Computed values

HSE06@PBE run on SnSb2S2Te2, 2D sheet, biaxially strained in plane by +4% (remark: doubtful) finished: conduction band minimum below the vacuum level = 5.1 eV
HSE06@PBE run on PdTe2, sheet, -2% biaxial strain in its plane finished: conduction band minimum below the vacuum level = 3.7 eV
DFT (PBE) run on Sb3InSe2Te4, 2D sheet, in-plane uniaxial ε = -0.75%, ⊥ shortest lattice translation (remark: doubtful) finished: conduction band minimum below the vacuum level = 4.4 eV
DFT-LDA run on ordered W0.5Mo0.5S2, 2D sheet, biaxially strained in plane by +1.5% finished: conduction band minimum below the vacuum level = 4.4 eV
DFT (PBE) run on chromium triiodide, 2D sheet, biaxially strained in plane by +1.5% finished: conduction band minimum below the vacuum level = 4.2 eV
r2SCAN meta-GGA run on ordered Sn0.5Ge0.5F4, 2D sheet, constrained to the TiSnF8 lattice finished: conduction band minimum below the vacuum level = 6.6 eV
DFT (PBEsol) run on BiAsTa2O4S4, 2D sheet (remark: doubtful) finished: conduction band minimum below the vacuum level = 4.1 eV
DFT (PBE) run on hafnium disulfide, 2D sheet finished: conduction band minimum below the vacuum level = 5.1 eV
r2SCAN meta-GGA run on W3S4Se2, sheet, +2.4% biaxial strain in its plane (remark: doubtful) finished: conduction band minimum below the vacuum level = 4.0 eV
TPSS run on BiSb3Se2Te4, 2D sheet, uniaxial ε = +1% along the shortest lattice translation finished: conduction band minimum below the vacuum level = 4.4 eV
r2SCAN meta-GGA run on MgP2SnS6, sheet finished: conduction band minimum below the vacuum level = 3.8 eV
HSEsol run on WSeTe, 2D sheet (remark: doubtful) finished: conduction band minimum below the vacuum level = 3.0 eV